{"compound": "Be₂SSe", "space_group": "I4̄2d", "system": "-3% biaxial (100) strain at constant perpendicular cell length", "method": "HSE06", "average nearest-neighbor distance ⟨dNN⟩ [Å]": 2.095, "minimum distance from S to its nearest neighbors [Å]": 2.068, "longest S–neighbour distance in the first coordination sphere [Å]": 2.070}
{"compound": "Ni₂Au", "space_group": "P3̄m1", "system": "same cell size and shape as Rh₂Au", "method": "PBEsol", "aggregate compressional wave velocity VP [km s⁻¹]": 3.297, "aggregate shear-wave velocity VS [km s⁻¹]": 1.658, "Debye temperature from elastic wave velocities [K]": 226.1}